Simulation summary

Q: What does GAM give for Y2MnZnC (P4/mmm, no. 123)?
A: The net spin moment is 0.64 μ_B/atom.

Task: estimate the DFT-LDA result for MgYNiCu (F-43m, no. 216) (in the MgScNiCu lattice).
Answer: net spin moment 0.00 μ_B/atom

Task: estimate the r2SCAN+rVV10 result for B2 MnPd (Pm-3m) (+2% biaxial strain in the (110) plane, other dimensions held) (remark: not the ground state).
Answer: net spin moment 2.31 μ_B/atom

Q: What does WC give for Nb10FeCo (I4/mmm, no. 139)?
A: The net spin moment is 0.09 μ_B/atom.

Q: What does PBEsol+SOC give for YNi3Mn2 (P6/mmm, no. 191)?
A: The net spin moment is 1.34 μ_B/atom.

Q: What does DFT (PBEsol) give for AgMnO2 (C2/m) (-2% biaxial strain in the (100) plane) (remark: not the ground state)?
A: The net spin moment is 0.99 μ_B/atom.

Task: estimate the r2SCAN meta-GGA result for Ir2Ni (P-3m1) (-1% uniaxial strain along [11-20]).
Answer: net spin moment 0.20 μ_B/atom

Q: What does TM give for CuCoPd2As2 (P-4m2)?
A: The net spin moment is 0.12 μ_B/atom.